the reactant complex of the gas-phase ligand exchange Ir(Me-amd)(CO)2 + Zn(C2H5)2 → Ir(C2H5)(CO)2 + Zn(Me-amd)(C2H5) (singlet; Me-amd: N,N'-dimethylacetamidinate) was studied in ωB97X-D3(BJ), where its Zn-N bond distance (bond that forms during the reaction) equals 2.58 Å and its Mayer bond order of the new Zn–N bond made by the reaction equals 0.08.